Ca2SiGeO6 (Fm-3m) by AM05 -> static dielectric constant κ 30.3
LaHgSbO (P4/nmm), at the lattice parameters of LaHgAsO by hybrid DFT (HSE06) (remark: without LO-TO splitting) -> highest optical phonon frequency at Γ 384 cm-1